First-principles data

| Compound | Symmetry | Method | Volume [Å³ per atom] |
|---|---|---|---|
| monoclinic Na₂LiRuF₆ | P2₁/c | r2SCAN | 11 |